When ordered In0.75Ga0.25P in #25 is calculated with r²SCAN, the average electron effective mass is 0.09 m_0.
We ran GGA-PBE on Ru2NiAl3 in Cmmm (+0.75% biaxial strain in the (001) plane) (remark: doubtful: the average over energy may be far from the value at the Fermi level itself, and can even change the other way) and found that its density of electronic states g(E) within roughly 0.2 eV on either side of the Fermi level is 0.266 states/eV per atom.
When BaPbTi2O6 in #38 (uniaxial strain ∥ [001]: -0.8%) is calculated with GGA-PBEsol, the length of lattice vector a is 7.871 Å, the b-axis lattice constant is 5.633 Å, the c lattice constant is 5.646 Å, the ρ is 7.113 g cm⁻³, the mean NN distance is 2.035 Å and the shortest Ba–X distance (X in the first shell) is 2.757 Å.
When SnGe4SeTe4 in #8 ((010) in-plane biaxial strain of +1%) is calculated with r²SCAN (remark: doubtful), the average electron effective mass is 0.24 m_0.
When CoZrP2 in P4/nmm is calculated with GGA-PBE, the length of lattice vector a is 3.596 Å, the c lattice constant is 8.913 Å, the ρ is 6.111 g cm⁻³, the mean NN distance is 2.440 Å, the shortest P–X distance (X in the first shell) is 2.240 Å and the longest P bond length in the first coordination shell is 2.738 Å.
We ran r2SCAN0 on Sr6GeN2S in #123 and found that its calculated bandgap is 1.4 eV.
When Ga5PAs4 in R3m (+1.5% biaxial strain in the (0001) plane) is calculated with GGA-PBEsol, the average volume per atom is 23 Å3/atom.
When ordered CrCl1.5I1.5 in #38 is calculated with rev-vdW-DF2, the ρ is 4.125 g cm⁻³, the mean NN distance is 2.496 Å, the length of lattice vector a is 6.203 Å, the b-axis lattice constant is 11.51 Å, the c lattice constant is 6.666 Å and the ⟨d⟩ from the Cr site to its 8 NNs is 2.678 Å.